Cd2GeS4 in I-4 by r2SCAN+rVV10 -> crystal density 4.33 g/cm3, ΔE vs. competing phases 9 meV per atom, cohesive energy per atom 3.34 eV atom⁻¹
PdSi64 in P-43m by DFT (r2SCAN) -> crystal density 2.43 g/cm3, ΔE vs. competing phases 27 meV per atom, cohesive energy per atom 4.65 eV atom⁻¹